an O vacancy with added SH near the interface of amorphous Al2O3 on amorphous InGaZnO4 (0.6 Å into the amorphous Al2O3 from interface 1) was studied in DFT (r2SCAN) (remark: one site in one model; a lower structure may be missing; the passivant doesn't stay bonded at the defect; not checked against measurements), where its SH-radical binding energy (bound if >0), q = +2 before and after binding equals -0.56 eV and its energy gained on binding a free SH radical with the Fermi energy at midgap in amorphous InGaZnO4 equals 0.34 eV.
a Si dangling bond (backed by two Si and one O) with added SH near the interface of HfO2 on Si(001) (0.5 Å into the Si from interface 1, the upper (001) face of Si against HfO2) was studied in hybrid DFT (HSE06) (remark: one site in one model; the site was built around H, so may be tight; a lower structure may be missing; the passivant also bonds to other atoms; not checked against measurements), where its SH-radical binding energy (bound if >0), q = 0 before and after binding equals 2.91 eV, its binding energy (positive if bound) relative to a free SH radical (Fermi level at the VBM of Si) equals 2.62 eV, its binding energy (positive if bound) relative to a free SH radical (Fermi level at mid-gap of Si) equals 2.91 eV and its binding energy (positive if bound) relative to a free SH radical (Fermi level at the CBM of Si) equals 2.81 eV.